Computed values

RPBE on rescaled r2SCAN geometries gives a suspended (100)-oriented film, 0.18 nm in thickness, of cubic Cu in #225 (1-atomic-layer slab) (remark: this method missed its lab check on elements' work functions) a work function of 4.77 eV.

rev-vdW-DF2 predicts that gaseous AlC7H18NO, the monomer of Al2(dmap)2(Me)4 (from the crystal with space group P21/c, 4 formula units per primitive cell, hypothetical packing copied from the In analogue, an ordered model of a disordered crystal) has a dipole moment of 4.96 D.

transition-state theory on CCSD(T)//PBE0-D3(BJ) gives the gas-phase reaction GaMe2(NiPr2) → GaHMe2 + iPrN=CMe2 (remark: not checked against measurements) a log10 of the high-pressure rate constant in s⁻¹ (200 °C) of -2.7, a log10 of the high-pressure rate constant in s⁻¹ (300 °C) of 0.1 and a log10 of the high-pressure rate constant in s⁻¹ (400 °C) of 2.1.

r2SCAN on r2SCAN+rVV10 geometries gives a Si atom (bonded to 2 C and 2 Cl) of intact adsorbed SiMe2Cl2 on Ru(0001) surface with a 1/4 ML p(2×2) oxygen adlayer in hcp hollow sites (coverage 0.99 × 10¹⁴ cm⁻²) (remark: at best metastable, as a reacted form is lower) a Bader charge of Si (ground state) of 2.80 e, a Bader charge of Si (with the core hole, counting its charge) of 1.83 e and an adsorbate's gain of Bader electrons with the core hole (which overstates the charge transfer) of 0.52.

HSE predicts that C on N's site next to C on Si's site in β-Si3N4 in P63/m (charge 0, spin 1/2, on the N site with 3 Si at a mean 1.73 Å, about Cs symmetry, nucleus: N with 1 C at 1.53 Å and 2 Si at 1.77 Å, 2.51 Å from the atom with the most spin, mean of 2 alike) has a principal ¹⁴N hyperfine value (smallest in size) of 8.66 MHz, a principal ¹⁴N hyperfine value (middle in size) of 8.74 MHz, a principal ¹⁴N hyperfine value (largest in size) of 13.7 MHz and a core-polarization part of the isotropic ¹⁴N hyperfine coupling of -1.29 MHz.

r2SCAN-D4//PBE0-D3(BJ) gives the gas-phase reaction CH3CH(CH3)NCCH2 → CH3CHCH3 + CH2CN (remark: not checked against measurements) a reaction enthalpy at 298 K of 200.3 kJ/mol.

ωB97X-D3(BJ) gives gaseous COCl2⁺ (doublet, cation of: carbonyl chloride) a zero-point energy of 0.261 eV.

ωB97X-D3(BJ) gives the activated complex of the gas-phase reaction in which SiH₄ silylates Pt(CH₃)₂(CO)₂ to yield Pt(SiH₃)(CH₃)(CO)₂ and CH₄ (singlet PES, step 1/2) a H-C distance (bond that the reaction forms) of 2.68 Å and a H-C Mayer bond order (bond that the reaction forms) of 0.00.

scalar-relativistic PBE0 predicts that a pair of neutral Si and Pb atoms in vacuum (most stable electronic state found, E = 0 for the dissociated atoms) (remark: not checked against measurements; lacks spin-orbit coupling, which matters here) has an interaction energy (1.6 Å apart) of 9.681 eV, an interaction energy (1.8 Å apart) of 2.811 eV, an interaction energy (2 Å apart) of -0.340 eV and an interaction energy (2.2 Å apart) of -1.904 eV.

GGA-PBEsol predicts that tetragonal (P42/nmc) ZrO2 with In on 6.25% of the cation sites and compensating vacancies on 1.56% of the O sites (clamped to the polar phase's (111) plane at +2% biaxial strain, in its own lowest orientation, one quasi-random Zr30In2O63 cell) (remark: not checked against measurements; the tetragonal cell is distorted, and is tetragonal only on average) has a shortest edge of the pseudocubic cell of 5.112 Å, a middle edge of the pseudocubic cell of 5.113 Å and a longest edge of the pseudocubic cell of 5.228 Å.

HSE06-D3//r2SCAN+rVV10 predicts that GeH₄ adsorbed at the fluorinated (101̄0) face of wurtzite ZnO, 11.9 F per square nanometre (molecular adsorbate, areal density 0.75 nm⁻²) (remark: not checked against measurements; the surface is metastable, as it has a lower form) has an adsorption energy (negative if bound) of -0.35 eV.

ωB97M-V//ωB97X-D3(BJ) gives the gas-phase dissociation W(NtBu)2(NMe2)2 → W(NtBu)2(NMe2) + NMe2 (remark: not checked against measurements) a bond dissociation energy at 0 K of 3.62 eV.

ωB97M-V/SMD//B3LYP-D4 gives the intermediate in the aqueous cleavage of the Ge-Sn bond of GeH3-SnH3 (a cluster model of GeSn) by water (3 further explicit waters, in pure water, direct path with no adduct; at this point: with the bond broken and a new group on the center) an intrinsic atomic orbital charge on the central Ge of 0.84 e, an intrinsic atomic orbital charge on the leaving Sn of -0.11 e and a Ge-O Wiberg bond order (new bond) of 0.60.

GGA-PBEsol predicts that the band of the symmetric C-H stretch of CH3 bonded to Si (2 modes per cell) at the reacting site after the step O-H* + SiMe3(NMe2) → O-SiMe2(NMe2)* + CH4 on a-SiO₂ (4.1 OH/nm²) (cell area 1.5 nm²) (remark: not checked against measurements; one small patch, and a learned potential made the glass; the product may have lower forms; rough, from few k-points) has an infrared intensity (per cell, summed over both in-plane directions) of 810 km/mol.

ωB97M-V//ωB97X-D3(BJ) predicts that the gas-phase dissociation GeMe2(NMe2) → GeMe2 + NMe2 (remark: not checked against measurements; a structure keeps a stray imaginary mode) has a bond dissociation energy at 0 K of 1.94 eV.

LDA gives rutile TiO2 with 2 Lu for Ti and 1 O vacancy in 8 formula units (lowest arrangement found, stress-free, space group Imm2, the ideal rutile cell's axes a ≤ b) (remark: the same calculation in r2SCAN+rVV10 missed its lab check; undoped rutile TiO2 comes out much too soft) a soft-mode frequency along a of 222 cm-1, a soft-mode frequency along b of 222 cm-1, a soft-mode frequency along c of 132 cm-1, a soft-mode share of the ionic permittivity along a of 0.13, a soft-mode share of the ionic permittivity along b of 0.13 and a soft-mode share of the ionic permittivity along c of 0.10.

GGA-PBEsol gives indium-doped wurtzite AlN (8.33% of cation sites) with dopants filling consecutive basal planes in turn (no applied stress or strain, modeled with an Al₄₄In₄N₄₈ cell) a static permittivity perpendicular to c (at fixed strain) of 8.62 and a static permittivity along c (at fixed strain) of 10.06.

HSE06 ΔSCF on r2SCAN geometries predicts that an O atom (neighbours Ga at 1.88 Å (which has 5 O), Zn at 1.90 Å (4 O), In at 2.27 Å (5 O), Zn at 2.28 Å (5 O)) in amorphous In-Ga-Zn oxide (In:Ga:Zn = 2:3:1) (defect-free, quenched sample 1) (remark: not checked against measurements; a learned potential made the glass) has a core-level O 1s binding-energy shift (relative to its element's mean in the defect-free film) of -0.10 eV.

r²SCAN predicts that polar orthorhombic (Pca21) HfO₂ with Ti on 6.25% of the cation sites (on a (001) polar-phase template at -3% epitaxial strain, in its own energetically favored orientation, one Hf₃₀Ti₂O₆₄ quasirandom configuration) (remark: not checked against measurements) has a shortest edge of the pseudocubic cell of 4.861 Å, a middle edge of the pseudocubic cell of 5.085 Å and a longest edge of the pseudocubic cell of 5.291 Å.

harmonic transition-state theory on optB88-vdW//rev-vdW-DF2 predicts that the bond scission of adsorbed AlCl₂ that gives AlCl* and Cl* on molybdenum (321) (remark: the same calculation in rev-vdW-DF2 missed its lab check on barriers) has a log10 of the forward rate constant in s⁻¹ (200 °C) of 11.2, a log10 of the forward rate constant in s⁻¹ (300 °C) of 11.5, a log10 of the forward rate constant in s⁻¹ (400 °C) of 11.6 and a log10 of the backward rate constant in s⁻¹ (300 °C, per site at unit coverages) of 4.5.

r2SCAN with semicore states predicts that a Ga atom (bonded to 4 O at 1.80 to 1.88 Å) (the lower in coupling of 2 such) in amorphous indium gallium zinc oxide with an atomic ratio of In:Ga:Zn = 1:3:2 (melt-quench model no. 5, without defects) (remark: such values missed their lab check; a learned potential made the glass) has a quadrupole coupling C_Q of ⁷¹Ga of -18.8 MHz.

GGA-PBEsol gives eta-TiNi₃ in #194 (crystal structure from r2SCAN) a ballistic conductance per area (across the (0001) plane) of 0.211 ×10¹⁵ S/m², a ballistic conductance per area (across the (10-10) plane) of 0.138 ×10¹⁵ S/m², a ballistic conductance per area (across the (11-20) plane) of 0.138 ×10¹⁵ S/m² and a ballistic conductance per area (across the (10-11) plane) of 0.156 ×10¹⁵ S/m².

HSE predicts that interstitial Ti in α-Ga2O3 in R-3c (remark: a lower state may be missing; the guest may have taken a host atom's site; less sure for a partly filled d or f shell; a charge may not be stable; the host's gap may be too narrow; this method missed its lab check) has a transition level above valence band (+4/+3) of 3.48 eV and a transition level below conduction band (+4/+3) of 1.15 eV.

LAK on r2SCAN geometries gives a Zn atom (with a share of the trapped electrons; neighbours O at 2.04, 2.05 and 2.08 Å; nearest metal Zn at 2.70 Å; 1.51 Å from the defect) at an O vacancy (charge 0; the missing O was bonded to 4 Zn; nearest metals Zn at 1.5 Å, Zn at 1.8 Å, Zn at 2.0 Å, Zn at 2.4 Å and Zn at 3.2 Å) in amorphous In-Zn mixed oxide with a molar In-to-Zn ratio of 1:5 (remark: such values missed their lab check; a learned potential made the glass; the sign means little, as η is near 1) a quadrupole coupling C_Q of ⁶⁷Zn of -11.5 MHz and a field-gradient asymmetry η of 0.93.